Calculated properties

| Crystal | Symmetry | Case | Method | Result |
|---|---|---|---|---|
| tungsten diselenide (WSe2) | - | 2D sheet, lattice fixed to that of WS2 | DFT (PBEsol) | average nearest-neighbor distance 2.506 Å; thickness between the outermost atoms 3.451 Å; mean distance d_avg of the 3 nearest atoms from the Se site 2.506 Å |
| CdAg | Pm-3m | on the lattice of MgAg | DFT (PBEsol) | average nearest-neighbor distance 2.844 Å; mean distance d_avg of the 8 nearest atoms from the Cd site 2.844 Å |
| Pt4Pd2Si3 | Amm2 | +1.12% shear, axes [010] and [100] | DFT (PBE) | average nearest-neighbor distance 2.457 Å; d_min(Si–first shell) 2.393 Å; longest Si–X distance (X = first-shell neighbor) 2.926 Å |
| Ba2ZrSnO6 | P4/mmm | +2.4% biaxial strain parallel to (001), zero out-of-plane strain | DFT (PBE) | average nearest-neighbor distance 2.292 Å; d_min(Sn–first shell) 2.072 Å; longest Sn–X distance (X = first-shell neighbor) 2.157 Å |
| BaSrTiPbO6 | Pmm2 | +2.4% biaxial strain parallel to (001), zero out-of-plane strain | DFT (r2SCAN) | average nearest-neighbor distance 2.129 Å; d_min(Ba–first shell) 2.873 Å; longest Ba–X distance (X = first-shell neighbor) 3.124 Å |
| zirconium oxysulfide (ZrOS) | F-43m | lattice fixed to that of CeOS | DFT (PBE) | average nearest-neighbor distance 2.646 Å; mean distance d_avg of the 8 nearest atoms from the Zr site 2.646 Å |
| Sr2HfZrO6 | P4/m | lattice fixed to that of Sr2HfTiO6 | DFT (PBE) | average nearest-neighbor distance 2.147 Å; mean distance d_avg of the 6 nearest atoms from the Zr site 2.059 Å |
| CrFeCo2N4 | Cm | -1.5% biaxial strain parallel to (001), zero out-of-plane strain | DFT (r2SCAN) | average nearest-neighbor distance 1.786 Å; d_min(N–first shell) 1.745 Å; longest N–X distance (X = first-shell neighbor) 1.857 Å |
| Bi2Sb2As3Br3 | Cm | -3.6% strain along the [010] axis, no transverse cell relaxation | PBE+D3(BJ) | average nearest-neighbor distance 2.741 Å; d_min(Bi–first shell) 2.766 Å; longest Bi–X distance (X = first-shell neighbor) 3.009 Å |
| AgTe3 | R3m | lattice fixed to that of InTe3 | DFT (PBEsol) | average nearest-neighbor distance 2.925 Å; mean distance d_avg of the 6 nearest atoms from the Ag site 2.865 Å |
| CuAuBrI | Pmm2 | on the lattice of CuAuClI | DFT (PBEsol) | average nearest-neighbor distance 2.483 Å; mean distance d_avg of the 4 nearest atoms from the Br site 2.513 Å |
| PtSSe | - | 2D sheet, biaxial in-plane strain ε = +0.8% | DFT (PBEsol) | average nearest-neighbor distance 2.434 Å; thickness between the outermost atoms 2.492 Å; d_min(Pt–first shell) 2.412 Å; longest Pt–X distance (X = first-shell neighbor) 2.479 Å |